{"formula": "Ru(10-10) (clean surface)", "case": "reaction MoO2Cl2 → MoO2Cl* + Cl* at a full inhibitor layer of aniline (bound by aniline → C6H6N* + ½ H2; 3.3 per nm²), simulation cell cross-section 0.92 nm²", "xc": "r²SCAN+rVV10", "remark": "not checked against measurements; r2SCAN+rVV10's magnetism here may be an artefact; the inhibitors move aside, over an unknown barrier", "reaction energy from the separated reactants to the adsorbed products [eV]": -0.39}